DFT results

formula; symmetry; experiment; method; result
NiV3O8; P1; -; r²SCAN+U; "free path beyond which half of the heat is carried at 300 K by the Boltzmann equation in r2SCAN+U 32.4 nm; share of the heat-carrying phonons' scattering that is by four-phonon collisions at 300 K by the Boltzmann equation in r2SCAN+U 6.4 %"
rocksalt lutetium nitride; -; band gap 1.55 eV (rock-salt); hybrid DFT (HSE06); computed band gap 0.85 eV